Calculated properties

Compound	Symmetry	Functional	Remark	Formation energy [eV atom⁻¹]	lab value
Pb3SSe2	P-3m1	r²SCAN	-	-0.68	-
BaAuIn	P-6m2	HSE	-	-0.62	-
NaAg3ZrTe4	P-43m	DFT-LDA	doubtful: it includes the strain energy of another functional's geometry	-0.43	-
CaLa2TiO6	C2/m	GGA-PBEsol	-	-3.35	-
AuSn2Sb	R-3m	SCAN+rVV10	-	-0.09	-
In3BN2P2	P-4m2	HSE	doubtful: it includes the strain energy of another functional's geometry	0.05	-
MgCd2SeTe2	P3m1	GGA-PBEsol	-	-0.61	-
MoSn2	I4/mcm	HSE	-	0.01	-
Hf3Zr3Rh4Cu2	I4/mmm	r²SCAN	-	-0.61	-
Mg2ZnO3	Cc	SevenNet-0 (machine-learned potential)	-	-2.25	-
Ni2In	Fd-3m	optB88-vdW	-	-0.01	-
LaPt2Zn3	P6/mmm	GGA-PBEsol	-	-0.70	-
KSiO2H	Cmcm	r²SCAN	-	-1.55	-
Ca4SrO5	I4/m	GGA-PBEsol	-	-2.97	-
high-temperature hexagonal barium monoaluminate	-	PBEsol+D3(BJ)	-	-3.15	BaAl2O4 (P63): formation enthalpy = -557.88 kcal/mol (298 K)
La3CoAl3Si2	P-62m	HSE	-	-0.59	-